Compound; Symmetry; Case; Functional; Remark; Phonon mean free path (below which 50% of the heat is carried) [nm]
ZnInGaO₄; R3m, no. 160; substitutional phosphorus on the oxygen site (PO), ordered cell, site: O (nearest neighbors 3 Ga, 1 Zn), charge state: -1, defect conc.: 1e20 cm^-3, temperature: 300 K, relaxation-time approx., carrier scattering excluded; HSE06 (partly with r2SCAN force constants) + T-matrix and Boltzmann transport; "the same calculation in r2SCAN missed its lab check on dopants that give free carriers; the defect's scattering is probably a little low; the real, disordered material conducts heat much less well"; 190